{"formula": "Au5Mo3", "sg": "No. 65", "case": "using the Cr3Au5 cell parameters", "xc": "PBEsol", "spin polarization ratio near the Fermi energy [%]": -8.19, "maximum site-projected spin moment [μ_B]": 0.502}
{"formula": "AcMnO6Te", "sg": "No. 163", "xc": "PBEsol", "spin polarization ratio near the Fermi energy [%]": 63.70, "maximum site-projected spin moment [μ_B]": 3.570, "E − E(P312 ordering) [meV atom⁻¹]": 30.69}
{"formula": "Sr2ZrIrO6", "sg": "C2/m", "xc": "PBEsol", "remark": "doubtful: two programs disagree under PBEsol", "spin polarization ratio near the Fermi energy [%]": -23.71}
{"formula": "Cs2F6KTi", "sg": "No. 225", "case": "(111)-plane biaxial strain: -2.25%", "xc": "PBEsol", "spin polarization ratio near the Fermi energy [%]": 100, "maximum site-projected spin moment [μ_B]": 0.797, "average in-plane stress (tensile positive) [GPa]": -1.163}
{"formula": "Cd5Cu4Mn", "sg": "No. 123", "xc": "LDA", "remark": "doubtful", "spin polarization ratio near the Fermi energy [%]": -21.91}
{"formula": "V2CoNiSi2", "sg": "P-4m2", "case": "+1% biaxial strain in the (001) plane", "xc": "mBEEF", "remark": "doubtful", "spin polarization ratio near the Fermi energy [%]": 91.18}
{"formula": "Co2Ni2PbU", "sg": "No. 44", "xc": "PBEsol", "spin polarization ratio near the Fermi energy [%]": -30.80, "maximum site-projected spin moment [μ_B]": 0.879}
{"formula": "ScTi4Tl5", "sg": "No. 123", "xc": "PBEsol", "spin polarization ratio near the Fermi energy [%]": 6.58}
{"formula": "Rb2VBr5", "sg": "I4mm", "case": "-2.4% uniaxial strain along [001]", "xc": "rSCAN", "spin polarization ratio near the Fermi energy [%]": 100, "maximum site-projected spin moment [μ_B]": 1.899}
{"formula": "CaLa2O6Rh", "sg": "No. 148", "case": "(0001)-plane biaxial strain: -1.5%", "xc": "OFR2", "spin polarization ratio near the Fermi energy [%]": -92.16, "maximum site-projected spin moment [μ_B]": 0.606}
{"formula": "NiPtBi2O8", "sg": "P2/m", "xc": "r2SCAN", "spin polarization ratio near the Fermi energy [%]": 2.27, "maximum site-projected spin moment [μ_B]": 1.279}
{"formula": "FeMo3", "sg": "No. 223", "xc": "r2SCAN", "remark": "doubtful", "spin polarization ratio near the Fermi energy [%]": 4.33}
{"formula": "UPtSb", "sg": "P63/mmc", "xc": "HSE06", "spin polarization ratio near the Fermi energy [%]": 24.34, "maximum site-projected spin moment [μ_B]": 2.381}
{"formula": "CoMg2Sc2", "sg": "No. 139", "case": "P = 8 GPa", "xc": "BEEF-vdW", "spin polarization ratio near the Fermi energy [%]": 2.02, "maximum site-projected spin moment [μ_B]": 0.748, "magnetocrystalline anisotropy per atom (positive favours an easy axis over an easy plane) [meV atom⁻¹]": 0.000, "K_MCA (> 0 for an easy axis) [MJ/m³]": -0.003, "M_orb for the most magnetic atomic species [μ_B]": 0.034}
{"formula": "L21 AlCo2Nb", "case": "P = 8 GPa", "xc": "PBEsol", "remark": "doubtful", "spin polarization ratio near the Fermi energy [%]": 23.97}
{"formula": "BrCl5Tl2V", "sg": "No. 107", "xc": "r2SCAN", "spin polarization ratio near the Fermi energy [%]": 100, "maximum site-projected spin moment [μ_B]": 1.133}
{"formula": "Fe6Ni7Pt", "sg": "No. 123", "case": "P = 6 GPa", "xc": "PBEsol", "spin polarization ratio near the Fermi energy [%]": -25.77, "maximum site-projected spin moment [μ_B]": 2.553}
{"formula": "CoY3Zn2", "sg": "No. 123", "case": "P = 3 GPa", "xc": "PBEsol", "spin polarization ratio near the Fermi energy [%]": -11.70, "maximum site-projected spin moment [μ_B]": 0.649, "magnetocrystalline anisotropy per atom (positive favours an easy axis over an easy plane) [meV atom⁻¹]": 0.006, "K_MCA (> 0 for an easy axis) [MJ/m³]": 0.051, "M_orb for the most magnetic atomic species [μ_B]": 0.048}
{"formula": "AgAuCu3Dy", "sg": "No. 160", "xc": "GAM", "spin polarization ratio near the Fermi energy [%]": -70.42, "maximum site-projected spin moment [μ_B]": 4.496}
{"formula": "FeIr8", "sg": "No. 139", "case": "(001)-plane biaxial strain: +3%", "xc": "r2SCAN+rVV10", "spin polarization ratio near the Fermi energy [%]": 17.22, "maximum site-projected spin moment [μ_B]": 3.198}
{"formula": "NiCoAl4", "sg": "P3m1", "xc": "r2SCAN", "spin polarization ratio near the Fermi energy [%]": -15.85, "maximum site-projected spin moment [μ_B]": 1.031}
{"formula": "Ni2O6RuTa", "sg": "No. 146", "xc": "r2SCAN", "spin polarization ratio near the Fermi energy [%]": -99.86, "maximum site-projected spin moment [μ_B]": 1.629}
{"formula": "La6GdSe8", "sg": "Fm-3m", "case": "-1.2% biaxial strain in the (001) plane", "xc": "HSE06", "remark": "doubtful", "spin polarization ratio near the Fermi energy [%]": 7.98}
{"formula": "GdSn3", "sg": "Pm-3m", "xc": "PBEsol+U", "remark": "not the ground state; doubtful", "spin polarization ratio near the Fermi energy [%]": 5.70}
{"formula": "AlFe2Hf", "sg": "No. 225", "xc": "LDA", "remark": "doubtful: the smearing may have much effect on the result", "spin polarization ratio near the Fermi energy [%]": -45.77, "maximum site-projected spin moment [μ_B]": 0.366}
{"formula": "RuRhNi2Cu8", "sg": "I4/mmm", "xc": "PBEsol", "remark": "doubtful", "spin polarization ratio near the Fermi energy [%]": -1.45}
{"formula": "Cs2NaVI6", "sg": "P-3m1", "case": "+4.5% shear strain between [1-100] and [0001]", "xc": "MS0", "spin polarization ratio near the Fermi energy [%]": 99.97, "maximum site-projected spin moment [μ_B]": 2.017}
{"formula": "CuF6Sn", "sg": "No. 163", "xc": "r2SCAN", "spin polarization ratio near the Fermi energy [%]": -100, "maximum site-projected spin moment [μ_B]": 0.821}
{"formula": "ordered Mn2FeAl0.5Ga0.5", "sg": "No. 47", "xc": "PBEsol", "spin polarization ratio near the Fermi energy [%]": 6.39, "maximum site-projected spin moment [μ_B]": 1.904}
{"formula": "Co4ReY", "sg": "No. 216", "xc": "PBEsol", "spin polarization ratio near the Fermi energy [%]": -5.26}
{"formula": "CoHfNi4", "sg": "No. 216", "case": "using the HfPtNi4 cell parameters", "xc": "PBEsol", "spin polarization ratio near the Fermi energy [%]": -61.16, "maximum site-projected spin moment [μ_B]": 1.668}
{"formula": "RuAg6Pd2", "sg": "Immm", "case": "on the lattice of RuPd2Pt6", "xc": "PBEsol", "spin polarization ratio near the Fermi energy [%]": -52.03}